uncovered (110) face of tungsten, surface W atom (bonded to 10 W, and to O of the adsorbate; 0.1 Å above the adsorbate-free surface's top heavy atom; one of 3 alike) beside intact adsorbed CF3COOH, adsorption density 0.88 nm⁻²
functional: RPBE ΔSCF on r2SCAN+rVV10 geometries
remark: its lab check passed, but had no case like this
core-level W 4f7/2 binding energy (from the Fermi level, calibrated to one measured line): 31.40 eV
core-level W 4f7/2 binding-energy shift (relative to the substrate's own line): 0.00 eV